Calculated properties

Within r2SCAN+D3(BJ), Ge replacing Sb in SbAt₃ (space group R-3, No. 148) (dopant: Ge, 25%) is found to have a computed largest gap near E_F of 1.673 eV and a computed ε(lowest unoccupied) − ε(highest occupied) of 0.000 eV.